Calculated properties

Formula	Space group	System	Method	Energy of substitution [eV]
Sr2Au	I4/mcm	Li substituting for Au, 1 in 8	PET-OMat-S (machine-learned potential)	1.68
Al$_6$Cu$_3$Ni$_2$Co	Cmmm, No. 65	substitutional gold on the nickel site, 1 of 4 replaced	PBEsol	1.00